Calculated properties

According to r²SCAN, an O atom (bonded to 1 In, 1 Ga and 1 Zn; 3.47 Å from the defect) at an O vacancy holding one H (charge -1; as H on metal; the missing O was bonded to 2 Ga and 2 Zn; nearest metals Ga at 1.8 Å, Zn at 2.5 Å, Ga at 2.9 Å, In at 3.3 Å and Zn at 3.5 Å) in amorphous InGaZnO4 of low density (5.24 g/cm³) (remark: not checked against measurements; a learned potential made the glass; it may ionize in a larger cell; metals trap two of the electrons, and in HSE06 such forms are almost never as stable as charge +1; includes a lasting rearrangement of the glass; without the cell's charged background, about 0.2 eV higher per unit of positive charge; with the core hole its sign may differ) has an O 1s binding energy shift in the initial-state approximation, relative to the O mean in the pristine film of -0.38 eV and a ΔE_B(O 1s, initial state) with respect to the same site in the defect-free cell of -0.04 eV.